First-principles data

* deprotonation of [Mn(C₃H₄N₂)(H₂O)₅]²⁺ in water to give [Mn(C₃H₄N₂)(OH)(H₂O)₄]⁺ and H⁺, ligand, in any protonation state: imidazole: r2SCAN-D4/SMD//B3LYP-D4 with 12 explicit outer waters (remark: the same calculation in ωB97M-V/SMD missed its lab check; the method's mean absolute error on like measurements is 2.6 log units) pK_a at 25 °C 5.0
* formation of [AsO₃(HO₂)]²⁻(aq) and H⁺(aq) from [AsO₂(HO₂)(OH)]⁻(aq), ligand, in any protonation state: peroxide: DLPNO-CCSD(T)/CBS//B3LYP-D4 plus ωB97M-V/SMD solvation with no outer waters and a literature proton hydration energy (remark: the same calculation in ωB97M-V/SMD missed its lab check; the method's mean absolute error on like measurements is 4.4 log units) pK_a at 25 °C 13.4
* deprotonation of [ZrCl(OH)₃(H₂O)₂] to [ZrCl(OH)₄(H₂O)]⁻ and H⁺ in aqueous solution: DLPNO-CCSD(T)/CBS//B3LYP-D4 plus ωB97M-V/SMD solvation with no outer waters and a literature proton hydration energy (remark: the same calculation in ωB97M-V/SMD missed its lab check; the method's mean absolute error on like measurements is 4.4 log units) pK_a at 25 °C 8.7
* the aqueous equilibrium [Al(OH)3(H2O)2] ⇌ [Al(OH)4]⁻ + H2O + H⁺: PBE0-D3(BJ)/SMD//B3LYP-D4 with no outer waters and a literature proton hydration energy (remark: the same calculation in ωB97M-V/SMD missed its lab check; the method's mean absolute error on like measurements is 4.1 log units) pK_a at 25 °C 2.7
* deprotonation of [Ru(NH₃)₃(H₂O)₃]²⁺ in water to give [Ru(NH₃)₃(OH)(H₂O)₂]⁺ and H⁺: ωB97M-V/C-PCM//B3LYP-D4 with no outer waters and a literature proton hydration energy (remark: the same calculation in ωB97M-V/SMD missed its lab check) pK_a at 25 °C 13.0
* solution-phase equilibrium [Zn(C₂H₇O₇P₂)(H₂O)₄]⁺ ⇄ [Zn(C₂H₆O₇P₂)(H₂O)₄] + H⁺ (solvent: water), ligand, in any protonation state: 1-hydroxyethane-1,1-diphosphonate: ωB97M-V/SMD//B3LYP-D4 with no outer waters and a literature proton hydration energy (remark: this method missed its lab check; the method's mean absolute error on like measurements is 4.1 log units) pK_a at 25 °C -2.4, standard free energy of reaction (ΔG°_r, 25 °C) -13.4 kJ/mol
* loss of H⁺ and H₂O from [Pb(OH)(H₂O)₄]⁺ to give [Pb(OH)₂(H₂O)₂] in water: r2SCAN-D4/SMD//B3LYP-D4 with 12 explicit outer waters (remark: the same calculation in ωB97M-V/SMD missed its lab check; the method's mean absolute error on like measurements is 2.6 log units) pK_a at 25 °C 7.2
* formation of [Ti(C₂O₄)(OH)(H₂O)₃]⁺(aq) from [TiO(C₂H₂O₄)(H₂O)₄]²⁺(aq) with release of H⁺ and H₂O into solution, ligand, in any protonation state: oxalate: DLPNO-CCSD(T)/CBS//B3LYP-D4 plus ωB97M-V/SMD solvation with no outer waters and a literature proton hydration energy (remark: the same calculation in ωB97M-V/SMD missed its lab check; the method's mean absolute error on like measurements is 4.4 log units) pK_a at 25 °C -6.3
* aqueous equilibrium HI ⇌ I⁻ + H⁺: DLPNO-CCSD(T)/CBS//B3LYP-D4 plus ωB97M-V/SMD solvation with no outer waters and a literature proton hydration energy (remark: the same calculation in ωB97M-V/SMD missed its lab check; the method's mean absolute error on like measurements is 3.2 log units) pK_a at 25 °C -7.2
* deprotonation of [PO(OH)₃] to [PO₂(OH)₂]⁻ and H⁺ in aqueous solution: ωB97M-V/C-PCM//B3LYP-D4 with no outer waters and a literature proton hydration energy (remark: the same calculation in ωB97M-V/SMD missed its lab check) pK_a at 25 °C 1.3
* the aqueous equilibrium [Ce(H2O)8]³⁺ ⇌ [Ce(OH)(H2O)7]²⁺ + H⁺: r2SCAN-D4/SMD//B3LYP-D4 with no outer waters and a literature proton hydration energy (remark: the same calculation in ωB97M-V/SMD missed its lab check; the method's mean absolute error on like measurements is 4.0 log units; Ce's f orbital was held fixed, which can move it by several kJ/mol) pK_a at 25 °C 7.4
* deprotonation of [NbOCl(OH)₂(H₂O)₂] to [NbOCl(OH)₃(H₂O)]⁻ and H⁺ in aqueous solution: ωB97M-V/C-PCM//B3LYP-D4 with no outer waters and a literature proton hydration energy (remark: the same calculation in ωB97M-V/SMD missed its lab check) pK_a at 25 °C 1.7
* deprotonation of [WO(C₆H₆O₇)(OH)₂] to [WO₂(C₆H₆O₇)(OH)]⁻ and H⁺ in aqueous solution, ligand, in any protonation state: citrate: ωB97M-V/C-PCM//B3LYP-D4 with no outer waters and a literature proton hydration energy (remark: the same calculation in ωB97M-V/SMD missed its lab check) pK_a at 25 °C -1.7
* deprotonation of [Ta(H₃SiO₄)(OH)₄(H₂O)] to [TaO(H₃SiO₄)(OH)₃(H₂O)]⁻ and H⁺ in aqueous solution, ligand, in any protonation state: silicate: LC-ωPBE-D3(BJ)/SMD//B3LYP-D4 with no outer waters and a literature proton hydration energy (remark: the same calculation in ωB97M-V/SMD missed its lab check; the method's mean absolute error on like measurements is 4.1 log units) pK_a at 25 °C 7.6
* solution-phase equilibrium [Zn(C₅H₇O₂)(H₂O)₄]⁺ ⇄ [Zn(C₅H₇O₂)(OH)(H₂O)₃] + H⁺ (solvent: water), ligand, in any protonation state: acetylacetonate: ωB97M-V/SMD//B3LYP-D4 with 12 explicit outer waters (remark: this method missed its lab check; the method's mean absolute error on like measurements is 1.6 log units) pK_a at 25 °C 9.0, standard free energy of reaction (ΔG°_r, 25 °C) 51.3 kJ/mol
* the aqueous equilibrium [MoO2(C2H3O2)(OH)(H2O)2] ⇌ [MoO3(C2H3O2)]⁻ + 2 H2O + H⁺, ligand, in any protonation state: acetate: r2SCAN-D4/SMD//B3LYP-D4 with no outer waters and a literature proton hydration energy (remark: the same calculation in ωB97M-V/SMD missed its lab check; the method's mean absolute error on like measurements is 4.0 log units) pK_a at 25 °C -0.1